Simulation summary

Within r2SCAN, Ir in Fm-3m (under a constant hydrostatic tension of 2 GPa, in tension along [111], other stresses relaxed, stress and strain counted from the hydrostatic state) (remark: past the first instability in r2SCAN) is found to have a distance between the Ir-Ir neighbours that the load stretches most (at 7.5% tensile strain) of 2.850 Å, a distance between the Ir-Ir neighbours that the load stretches most (at 10% tensile strain) of 2.894 Å, a distance between the Ir-Ir neighbours that the load stretches most (at 12.5% tensile strain) of 2.939 Å, a distance between the Ir-Ir neighbours that the load stretches most (at 15% tensile strain) of 2.983 Å, a distance between the Ir-Ir neighbours that the load stretches most (at 17.5% tensile strain) of 3.028 Å and a distance between the Ir-Ir neighbours that the load stretches most (at 20% tensile strain) of 3.074 Å.